Calculated properties

Calculations on monoclinic LiNi₃O₄ (No. 12) with r²SCAN+U yield a B_0 of 179 GPa.
Calculations on a neutral O-site vacancy in triclinic Ti₆O₇ (No. 2) (O-rich conditions) with r²SCAN yield a formation energy of 5.09 eV.